- Ba4PoSe3 [Pmmm]: r²SCAN+rVV10 mean Ba Bader volume 29.1 Å³, mean Po Bader volume 55.0 Å³, mean Se Bader volume 45.4 Å³
- orthorhombic Ni5SrSb3 [#63]: r²SCAN mean Sr Bader volume 19.3 Å³, mean Ni Bader volume 14.1 Å³, mean Sb Bader volume 23.3 Å³
- trigonal V2CaRb3F9 [#164]: r²SCAN+U mean Rb Bader volume 23.6 Å³, mean Ca Bader volume 11.1 Å³, mean V Bader volume 10.2 Å³, mean F Bader volume 14.6 Å³
- orthorhombic RhNb2Ti3 [#65]: r²SCAN mean Ti Bader volume 11.3 Å³, mean Nb Bader volume 21.1 Å³, mean Rh Bader volume 22.1 Å³
- Fe2NiB [I-4]: r²SCAN mean Fe Bader volume 9.8 Å³, mean Ni Bader volume 10.4 Å³, mean B Bader volume 8.5 Å³
- tetragonal Al2Os2GdB [#123]: r²SCAN mean Gd Bader volume 17.7 Å³, mean Os Bader volume 24.3 Å³, mean Al Bader volume 10.9 Å³, mean B Bader volume 8.4 Å³
- tetragonal ZnMoTi2 [#123]: r²SCAN mean Ti Bader volume 11.2 Å³, mean Mo Bader volume 21.4 Å³, mean Zn Bader volume 19.0 Å³
- monoclinic Pt2CoNa2O6 [#12]: r²SCAN+U mean Na Bader volume 8.1 Å³, mean Co Bader volume 9.4 Å³, mean Pt Bader volume 13.1 Å³, mean O Bader volume 13.3 Å³
- orthorhombic ZrBaSe3 [#62]: r²SCAN+rVV10 mean Ba Bader volume 26.0 Å³, mean Zr Bader volume 13.6 Å³, mean Se Bader volume 32.4 Å³
- tetragonal Al2Co5SiB2 [#127]: r²SCAN mean Co Bader volume 12.2 Å³, mean Al Bader volume 4.9 Å³, mean Si Bader volume 10.7 Å³, mean B Bader volume 8.0 Å³
- C12H18N4 [P21/c]: r²SCAN+rVV10 mean C Bader volume 10.5 Å³, mean H Bader volume 6.6 Å³, mean N Bader volume 10.0 Å³
- tetragonal GaCa2SrO [#123]: r²SCAN mean Sr Bader volume 19.9 Å³, mean Ca Bader volume 15.5 Å³, mean Ga Bader volume 50.2 Å³, mean O Bader volume 16.4 Å³
- Ga4SiSe7 [Pc]: r²SCAN+rVV10 mean Ga Bader volume 14.4 Å³, mean Si Bader volume 25.5 Å³, mean Se Bader volume 32.1 Å³
- tetragonal ordered CaNi2Sb1.5As0.5 [#115]: r²SCAN mean Ca Bader volume 13.9 Å³, mean Ni Bader volume 15.6 Å³, mean Sb Bader volume 25.7 Å³, mean As Bader volume 21.4 Å³
- hexagonal AlInS3 [#169]: r²SCAN mean In Bader volume 17.3 Å³, mean Al Bader volume 5.2 Å³, mean S Bader volume 32.2 Å³
- YCu2Zn2 [P4/nmm]: r²SCAN mean Y Bader volume 15.9 Å³, mean Cu Bader volume 17.0 Å³, mean Zn Bader volume 16.6 Å³
- CrN [P63/mmc]: r²SCAN mean Cr Bader volume 7.6 Å³, mean N Bader volume 10.1 Å³
- monoclinic NiRbCsCl4 [#11]: r²SCAN+U+rVV10 mean Cs Bader volume 38.4 Å³, mean Rb Bader volume 26.6 Å³, mean Ni Bader volume 12.5 Å³, mean Cl Bader volume 33.5 Å³
- La2Rh3Al9 [C2/c]: r²SCAN mean La Bader volume 21.3 Å³, mean Rh Bader volume 32.3 Å³, mean Al Bader volume 11.8 Å³
- monoclinic TiCuKSeS2 [#11]: r²SCAN mean K Bader volume 20.6 Å³, mean Cu Bader volume 12.7 Å³, mean Ti Bader volume 9.2 Å³, mean Se Bader volume 31.4 Å³, mean S Bader volume 27.4 Å³
- tetragonal SnPd6Zr [#123]: r²SCAN mean Zr Bader volume 12.3 Å³, mean Pd Bader volume 16.6 Å³, mean Sn Bader volume 15.8 Å³
- HfNb3B4 [Pmm2]: r²SCAN mean Hf Bader volume 12.6 Å³, mean Nb Bader volume 13.5 Å³, mean B Bader volume 10.2 Å³
- orthorhombic Mg14CuCaO16 [#47]: r²SCAN+U mean Ca Bader volume 9.7 Å³, mean Cu Bader volume 8.8 Å³, mean Mg Bader volume 4.6 Å³, mean O Bader volume 14.1 Å³
- 2H-TaNaS2: r²SCAN mean Na Bader volume 8.7 Å³, mean Ta Bader volume 13.8 Å³, mean S Bader volume 24.1 Å³